First-principles data

Task: estimate the MACE-MPA-0 (machine-learned potential) result for CaAgZn₂ (space group Fm-3m).
Answer: Hill shear modulus 5.41 GPa, Young's modulus (Voigt–Reuss–Hill average) 15.57 GPa, elastic stiffness coefficient c11 48.49 GPa, elastic stiffness coefficient c12 40.33 GPa, elastic stiffness coefficient c44 6.53 GPa and Hill-averaged Poisson ratio 0.440

Q: What does PBEsol give for Cs3Bi (space group Fm-3m) (on the lattice of Rb3Bi)?
A: The Hill shear modulus is 6.58 GPa, the Young's modulus (Voigt–Reuss–Hill average) is 17.36 GPa, the elastic stiffness coefficient c11 is 18.46 GPa, the elastic stiffness coefficient c12 is 14.74 GPa and the elastic stiffness coefficient c44 is 14.22 GPa.

Task: estimate the PET-OMat-S (machine-learned potential) result for Eu2CrMnSb4 (space group Imm2).
Answer: Hill shear modulus 28.05 GPa, Young's modulus (Voigt–Reuss–Hill average) 59.64 GPa, Hill-averaged Poisson ratio 0.063, longitudinal sound velocity v_l (polycrystalline) 2.914 km/s, aggregate shear-wave velocity V_S 1.990 km/s and Debye temperature from elastic constants 217.1 K

Task: estimate the PBE result for ordered Sn₀.₂₅Si₀.₇₅ (space group Fmm2) (using the GeSi₃ cell parameters).
Answer: Hill shear modulus 31.29 GPa and Young's modulus (Voigt–Reuss–Hill average) 85.24 GPa

Q: What does r2SCAN give for S (space group P3₁21)?
A: The Hill shear modulus is 6.81 GPa, the Young's modulus (Voigt–Reuss–Hill average) is 17.36 GPa, the elastic stiffness coefficient c11 is 9.16 GPa, the elastic stiffness coefficient c12 is 3.60 GPa and the elastic stiffness coefficient c13 is 6.63 GPa.
Experimentally, S (Fddd) has a Young's modulus of 19.5 GPa. Experimentally, S (orthorhombic, Fddd) has a shear modulus of 5.3 GPa (single crystal, 298 K, isotropic aggregate value).

Q: What does PET-OMAD-S (machine-learned potential) give for InBP₂ (space group P3m1)?
A: The Hill shear modulus is 45.04 GPa, the Young's modulus (Voigt–Reuss–Hill average) is 115.7 GPa, the elastic stiffness coefficient c11 is 125.9 GPa, the elastic stiffness coefficient c12 is 50.86 GPa, the elastic stiffness coefficient c13 is 61.02 GPa and the elastic stiffness coefficient c33 is 243.6 GPa.

Q: What does PBEsol give for Ga₃P₂As (space group Imm2) (using the In₃P₂As cell parameters)?
A: The Hill shear modulus is 33.64 GPa, the Young's modulus (Voigt–Reuss–Hill average) is 65.75 GPa, the Hill-averaged Poisson ratio is -0.023, the longitudinal sound velocity v_l (polycrystalline) is 4.252 km/s, the aggregate shear-wave velocity V_S is 3.040 km/s and the Debye temperature from elastic constants is 329.4 K.

Q: What does LDA give for Ga₂AlSb₃ (space group P3m1)?
A: The Hill shear modulus is 32.48 GPa, the Young's modulus (Voigt–Reuss–Hill average) is 82.00 GPa, the elastic stiffness coefficient c11 is 106.8 GPa, the elastic stiffness coefficient c12 is 36.74 GPa and the elastic stiffness coefficient c13 is 29.40 GPa.

Q: What does PET-OMAD-S (machine-learned potential) give for KTaS3 (space group R3m) (remark: doubtful)?
A: The Hill shear modulus is 45.76 GPa, the Young's modulus (Voigt–Reuss–Hill average) is 116.7 GPa, the elastic stiffness coefficient c11 is 143.8 GPa, the elastic stiffness coefficient c12 is 50.56 GPa, the elastic stiffness coefficient c13 is 64.85 GPa and the elastic stiffness coefficient c33 is 129.8 GPa.

Q: What does MACE-MPA-0 (machine-learned potential) give for Ru₂Ni (space group C2/m)?
A: The Hill shear modulus is 124.0 GPa and the Young's modulus (Voigt–Reuss–Hill average) is 321.3 GPa.

Task: estimate the PET-OMat-S (machine-learned potential) result for TiWVC₂ (space group R3m).
Answer: Hill shear modulus 130.6 GPa, Young's modulus (Voigt–Reuss–Hill average) 331.3 GPa, elastic stiffness coefficient c11 437.3 GPa, elastic stiffness coefficient c12 113.9 GPa, elastic stiffness coefficient c13 158.5 GPa and elastic stiffness coefficient c33 415.0 GPa

Q: What does SevenNet-l3i5 (machine-learned potential) give for PtAuIn₂Ge₂ (space group R-3m)?
A: The Hill shear modulus is 10.28 GPa, the Young's modulus (Voigt–Reuss–Hill average) is 29.28 GPa, the elastic stiffness coefficient c11 is 86.83 GPa, the elastic stiffness coefficient c12 is 61.47 GPa, the elastic stiffness coefficient c13 is 55.75 GPa and the elastic stiffness coefficient c33 is 68.98 GPa.